When Ba3Fe4O9 in Im-3 is calculated with r2SCAN+U, the bulk modulus is 91 GPa.
We ran r2SCAN on Mn2CoAl in F-43m and found that its bulk modulus is 105 GPa.
When RuScSi in P-62m is calculated with r2SCAN, the bulk modulus is 170 GPa.
When ZnMnN2 in P1 is calculated with r2SCAN, the bulk modulus is 165 GPa.
When AlCu3Mn2 in R-3m is calculated with r2SCAN, the bulk modulus is 121 GPa.
When Al10Co3Fe7 in P2/m is calculated with PBEsol, the bulk modulus is 191 GPa.
We ran r2SCAN on GdO3Sb in P21/m and found that its bulk modulus is 47 GPa.
When Cr2Ge2TiZr in P4/nmm is calculated with r2SCAN, the bulk modulus is 120 GPa.
We ran r2SCAN on Cd3InCr8AsSe3S12 in P1 and found that its bulk modulus is 85 GPa.
We ran r2SCAN+rVV10 on AlCdLiMgTe4 in I-4 and found that its bulk modulus is 36 GPa.
We ran r2SCAN on OSZr in P-62m and found that its bulk modulus is 179 GPa.
We ran r2SCAN+U on CrMnNaO4 in Imma and found that its bulk modulus is 149 GPa.
We ran r2SCAN+rVV10 on BaCuGe2Zn in I-4m2 and found that its bulk modulus is 70 GPa.
We ran r2SCAN+U+rVV10 on Al2Cl8MoO4W in C2/m and found that its bulk modulus is 45 GPa.
When Fe21Al9O40 in C2 is calculated with r2SCAN+U, the bulk modulus is 187 GPa.
When MoGa2As4 in P-6m2 is calculated with LDA, the bulk modulus is 92 GPa.